* amorphous InGaZnO4 (cooled at 3 K/ps), In atom (bonded to 6 O; 2.60 Å from the defect) at interstitial H (charge +1; as a hydroxyl; nearest metals Ga at 2.5 Å, Ga at 2.6 Å, In at 2.6 Å, In at 2.7 Å and In at 2.7 Å): r2SCAN meta-GGA (remark: such values missed their lab check, which had only other elements; a learned potential made the glass) nuclear quadrupole interaction constant C_Q(¹¹⁵In) -382 MHz, quadrupolar asymmetry parameter η$_{Q}$ 0.46
* amorphous mixed oxide of indium, gallium and zinc in the atomic proportions 10:1:1, In atom (bonded to 5 O; 3.53 Å from the defect) at an O vacancy (charge 0; the missing O was bonded to 3 In; nearest metals In at 1.5 Å, In at 1.9 Å, In at 2.6 Å, In at 3.0 Å and In at 3.5 Å): HSE06 on r2SCAN geometries (remark: such values missed their lab check, which had only other elements; a learned potential made the glass) nuclear quadrupole interaction constant C_Q(¹¹⁵In) -285 MHz
* amorphous In$_{2}$O$_{3}$ (a-In$_{2}$O$_{3}$), In atom (bonded to 5 O at 2.08 to 2.27 Å) (the higher in coupling of 2 such), defect-free, quenched sample 2: r2SCAN with semicore states (remark: such values missed their lab check, which had only other elements; a learned potential made the glass) nuclear quadrupole interaction constant C_Q(¹¹⁵In) 183 MHz
* amorphous mixed oxide of indium, gallium and zinc in the atomic proportions 4:2:3, In atom (bonded to 5 O at 2.06 to 2.28 Å), defect-free, quenched sample 3: r2SCAN meta-GGA (remark: such values missed their lab check, which had only other elements; a learned potential made the glass) nuclear quadrupole interaction constant C_Q(¹¹⁵In) 321 MHz, quadrupolar asymmetry parameter η$_{Q}$ 0.83